Computed values

VRu16Bi7O48 (No. 162) | r²SCAN | largest atomic moment 1.30 μB | magnetisation 0.00 T | size of the spin polarisation at Fermi level 0.00 %